Q: What does r²SCAN+U+rVV10 give for monoclinic Mn(H2PO3)(H2PO2) (Cc)?
A: The bulk modulus B is 25 GPa.

Q: What does r2SCAN give for triclinic Sn2Ge2O7 (P-1)?
A: The bulk modulus B is 84 GPa.

Task: estimate the r2SCAN result for LiMnPd14S16 (Cm).
Answer: bulk modulus B 113 GPa

Q: What does r2SCAN give for trigonal PmSmF6 (P321)?
A: The bulk modulus B is 130 GPa.

Task: estimate the r2SCAN result for monoclinic Ge7As6 (C2/m).
Answer: bulk modulus B 16 GPa

Task: estimate the r2SCAN result for tetragonal Ni6RuZn (P4/mmm).
Answer: bulk modulus B 204 GPa

Q: What does r2SCAN give for tetragonal La2SnO (I-42d)?
A: The bulk modulus B is 59 GPa.

Q: What does r²SCAN+rVV10 give for orthorhombic Cs2Lu4MgTe8 (Pmma)?
A: The bulk modulus B is 35 GPa.